PBEsol+D3(BJ) predicts that Se (Pm3̄m) has a DOS near EF (about ±0.4 eV) of 0.474 states/eV per atom. DFT (PBEsol) gives Sc2Ga2SiO8 (C2/m) an average volume per atom of 10.6 A^3/atom. r2SCAN+D3(BJ)-ATM+SOC predicts that a (010)-oriented ordered Hf₀.₅Ti₀.₅Si surface (Pmc2₁) (5.1 Å film) has a DOS near EF (about ±0.2 eV) of 1.008 states/eV per atom. DFT (PBEsol) gives LiF a calculated band gap of 8.76 eV. In the lab, it shows a band gap of 13.7 eV (rock salt, mostly low-temperature values). PET-OMat-S (machine-learned potential) predicts that a neutral H interstitial in Mg3ZnIn2 (P-62m) (36-atom cell, from the pure elements) has a defect formation enthalpy ΔHf of 0.28 eV. DFT-LDA gives ordered CsHf₀.₅Ti₀.₅Br₃ (P3̄m1) a DOS near EF (about ±0.4 eV) of 0.474 states/eV per atom, a near-EF spin polarization of 5.69 % and a highest spin moment of any atom of 1.022 μB. DFT (PBEsol) predicts that a (010)-oriented CoCuGaAs surface (Pmn2₁) (17.3 Å film) has a work function of 4.51 eV. WC gives a (101̄0)-oriented CoZn surface (P6₃/mmc) (6.8 Å film) a DOS near EF (about ±0.2 eV) of 0.937 states/eV per atom, a near-EF spin polarization of -60.61 % and a highest spin moment of any atom of 1.552 μB. r2SCAN meta-GGA gives I incorporated on the Se sublattice (I_{Se}) (next to 2 Ta and 1 Zr) in a sheet of HfZrTaSe₆ (1 in 18) a DOS near EF (about ±0.4 eV) of 0.264 states/eV per atom. DFT (PBE) predicts that a (100)-oriented ordered SrZr₀.₅Ti₀.₅O₃ surface (I4/m) (5.7 Å film) has an electron affinity χ of 1.83 eV. r2SCAN meta-GGA predicts that a neutral P vacancy in LiFeP (P4/nmm) (24-atom cell, from the pure elements) (remark: doubtful: it includes the strain energy of another functional's geometry) has a defect formation enthalpy ΔHf of 2.35 eV. rev-vdW-DF2 gives a (110)-oriented rock-salt InP surface (Fm3̄m) (7.8 Å film) a surface energy γ of 0.74 J m⁻². When InP (F-43m) is measured, the surface energy is 0.86 J/m² (single crystal, (110) face, indentation bend fracture).